DFT results

Crystal  Symmetry  Functional  Result
Ir2 Pt1  P-3m1  r²SCAN  bulk modulus 326 GPa
C5H7Br2N5  Pnma  sX-LDA  electron effective mass 2.28 electron masses